First-principles data

Q: What does r2SCAN+rVV10 give for single Pd atom on freestanding 1H-WSe2 monolayer with two adjacent Se vacancies in the top Se layer (at its adsorption site for approach from above)?
A: The net atomic charge of Pd from Bader analysis is -0.30 e, the Hirshfeld spin moment of Pd is 0.00 Bohr magnetons, the spin moment of the whole cell (N↑ − N↓) is 0 Bohr magnetons and the nearest-neighbour Pd–W distance is 2.62 Å.

Q: What does r2SCAN+rVV10 give for one Pd atom on free-standing monolayer h-BN with a 21.8° tilt boundary of pentagons and heptagons, with N-N bonds (where it lands from below)?
A: The net atomic charge of Pd from Bader analysis is 0.08 e, the Hirshfeld spin moment of Pd is 0.00 Bohr magnetons, the spin moment of the whole cell (N↑ − N↓) is 0 Bohr magnetons, the nearest-neighbour Pd–N distance is 2.14 Å and the nearest-neighbour Pd–B distance is 2.29 Å.